First-principles data

crystal & space group & case & functional & result \\
\hline
Na3SbS4 & I-43m & - & HSE06 & calculated least direct gap 3.14 eV \\
Li2PtSb & F-43m & wavelength: 633, thickness: 10 & PBEsol, from the optical spectrum & plasma energy of the free electrons 6.11 eV \\
Tl3SeI & R-3 & - & r²SCAN+rVV10, averaged at 300 K & mean hole mass 0.44 mₑ \\
rhombohedral YGaI & R-3m & - & r²SCAN+rVV10 & density 5.48 g/cm³; energy above competing phases -67 meV/atom; states at Fermi level 0.20 per eV per atom \\